{"compound": "C54 titanium disilicide(010) surface", "space_group": "Fddd, #70", "system": "4.1 Å slab", "method": "DFT (LDA)", "average DOS within approximately ±0.2 eV of the Fermi level [states/eV per atom]": 0.778}
{"compound": "orthorhombic bismuth fluoride(010) surface", "system": "10.8 Å slab", "method": "PBE+D3", "EA [eV]": 3.95}
{"compound": "InGaPAs", "space_group": "Cm", "system": "Si substituting for P (next to 3 Ga and 1 In), 1 in 8", "method": "RPBE", "remark": "doubtful", "total spin moment per cell [μB]": 0.014, "largest atomic spin magnetic moment [μB]": 0.002}
{"compound": "Al₄GaSb₅(100) surface", "space_group": "Imm2, #44", "system": "6.5 Å slab", "method": "DFT (r2SCAN)", "EA [eV]": 4.79}
{"compound": "CoAg2Cu", "space_group": "Cm", "system": "neutral Cu vacancy (next to 5 Ag, 2 Co and 5 Cu), 24-atom cell, from the pure elements", "method": "vdW-DF", "remark": "doubtful: it includes the strain energy of another functional's geometry", "formation energy [eV]": 0.53}
{"compound": "Al₂GaP₂As(010) surface", "space_group": "Imm2, #44", "system": "3.9 Å slab", "method": "HSE06@PBE", "ionization potential [eV]": 6.11}
{"compound": "BiInAg₉Au", "space_group": "Amm2, #38", "method": "DFT (PBE)", "remark": "doubtful: it includes the strain energy of another functional's geometry", "E_f [eV atom⁻¹]": 0.00}
{"compound": "SnSiO₄(010) surface", "space_group": "Cmmm, #65", "system": "12.9 Å slab", "method": "PBE0@PBE", "EA [eV]": 5.01}